Formula; Symmetry; System; Method; Result
α-Hg2MoO4; C2/c, #15; free-standing 2D crystal, 2L; r2SCAN+rVV10; cleavage energy 0.7 J/m2
Ta2NbC3(10-11); P-62m, #189; 10.0-Å-thick slab; optB88-vdW; density of states within about 0.2 eV of the Fermi level 0.379 states/eV per atom